First-principles data

## Zr dopant at the fcc-Cu Σ27[1-10](115) STGB, solute swapped for a Cu atom 1.0 Å from the plane of the boundary, one per 1.00 nm² of boundary area
r2SCAN results
remark: this method missed its lab check
impurity segregation energy with respect to the substitutional position in bulk Cu (negative = attractive): -0.61 eV

## Pd at the coincidence interface of Cu(001) with TiN(001), substituting for Cu 1.3 Å from the interface plane, one solute atom per 0.83 nm², matched at 13:9 surface cells, rotated by 33.7°, TiN strained by 1.5% and 1.5%
r2SCAN results
remark: not checked against measurements; an idealized interface, with no sites tried inside the TiN
impurity segregation energy with respect to the substitutional position in bulk Cu (negative = attractive): -0.21 eV

## Sc solute at the CSL-matched Cu(111)‖Ru(0001) interface, most open Cu site, substitutional, solute density 1 per 0.72 nm², matching ratio 13:12 surface cells, θ = 16.1°, Ru strain of -2.7% and -2.7%
r2SCAN results
remark: not checked against measurements; an idealized interface, with no sites tried inside the Ru
impurity segregation energy with respect to the substitutional position in bulk Cu (negative = attractive): -0.70 eV